Simulation summary

crystal, space group, functional, remark, formation energy [eV/atom], observed
Ti2TlN, R3m, optPBE-vdW, -, -0.97, -
tetragonal SeSiTi, "P4/nmm, tetragonal", RPA@r2SCAN, doubtful: it includes the strain energy of another functional's geometry, -0.89, -
tetragonal CoPtY2, "P4/mmm, tetragonal", r2SCAN meta-GGA, -, -0.74, -
monoclinic OS2Sn6Te3, "C2/m, monoclinic", r2SCAN meta-GGA, -, -0.32, -
Pu3Ge, P4mm, DFT (PBEsol), -, -0.60, -
tetragonal MgMnSi, "P4/nmm, tetragonal", DFT-LDA, doubtful: it includes the strain energy of another functional's geometry, -0.16, -
tetragonal Ge4MoTaTi4Zr2, "I4mm, tetragonal", optB88-vdW, doubtful: it includes the strain energy of another functional's geometry, -0.49, -
monoclinic Au4BaSn4Sr3, "C2/m, monoclinic", DFT-LDA, doubtful: it relaxed to a cell whose proportions differ from the given one's by over 8%, -0.74, -
orthorhombic magnesium orthotitanate, "Imma, orthorhombic", r2SCAN meta-GGA, -, -3.19, Mg2TiO4 (Fd-3m): formation enthalpy = -2165 kJ/mol (298 K)
CaAgAs, P-6m2, PET-OMAD-S (machine-learned potential), -, -0.69, -
monoclinic BaCd2Cs2Te4, "C2/m, monoclinic", DFT (PBEsol), -, -0.98, -
hexagonal RbScTe2, "P63/mmc, hexagonal", HSE06 hybrid DFT, -, -1.45, -